- hydroxylated α-Al2O3(0001), with 15.3 bridging OH per nm², intact adsorbed AlH3(NEtMe2), coverage 0.73 per nm²: r²SCAN on r²SCAN+rVV10 geometries shift of the vacuum level by the adsorbate (relative to the adsorbate-free surface) -0.30 eV
- hydroxylated monoclinic HfO2(-111), with 2.3 terminal OH and 2.3 bridging OH per nm², intact adsorbed SiH2(NMe2)2, coverage 0.76 per nm²: r²SCAN on r²SCAN+rVV10 geometries (remark: a bond of the surface opens) shift of the vacuum level by the adsorbate (relative to the adsorbate-free surface) -0.32 eV
- (111)-oriented silicon with its outermost atoms capped 1:1 by CH$_{3}$, reacted XeF2 (split into Xe (with no bond to the surface), CH3F (with CH3 from the slab, with no bond to the surface) and F (on Si)), adsorbate coverage of 0.87 per nm²: r²SCAN on r²SCAN+rVV10 geometries (remark: other products may be lower) shift of the vacuum level by the adsorbate (relative to the adsorbate-free surface) 0.05 eV
- α-quartz SiO$_{2}$(0001) with a geminal silanol density of 9.7 nm⁻², adsorbed product of the step O-H* + AlMe3 → O-AlMe2* + CH4, adsorbate coverage of 0.70 per nm²: r²SCAN on r²SCAN+rVV10 geometries (remark: the product may have lower forms) shift of the vacuum level by the adsorbate (relative to the adsorbate-free surface) 0.13 eV
- bare monoclinic ZrO2(-111), reacted SiMe3(OH) (split into C3H9OSi (on Zr) and H (on O)), coverage 0.75 per nm²: r²SCAN on r²SCAN+rVV10 geometries (remark: other products may be lower) shift of the vacuum level by the adsorbate (relative to the adsorbate-free surface) -0.23 eV
- fluorinated wurtzite ZnO(10-10), with 11.9 F per nm², intact adsorbed hexafluoroacetylacetone (enol), coverage 0.75 per nm²: r²SCAN on r²SCAN+rVV10 geometries (remark: the surface is metastable, as it has a lower form; at best metastable, as a reacted form is lower; a bond of the surface opens) shift of the vacuum level by the adsorbate (relative to the adsorbate-free surface) -0.86 eV
- bare (0001) β-Si$_{3}$N$_{4}$, intact adsorbed N2O, adsorbate coverage of 0.67 per nm²: r²SCAN on r²SCAN+rVV10 geometries (remark: the surface is metastable, as it has a lower form) shift of the vacuum level by the adsorbate (relative to the adsorbate-free surface) 0.10 eV
- OH-terminated amorphous InGaZnO$_{4}$ (6.9 OH nm⁻²), intact adsorbed ClF3, adsorbate coverage of 0.86 per nm²: r²SCAN on r²SCAN+rVV10 geometries (remark: one small patch, and a learned potential made the glass; the surface is metastable, as it has a lower form; at best metastable, as a reacted form is lower) shift of the vacuum level by the adsorbate (relative to the adsorbate-free surface) -0.14 eV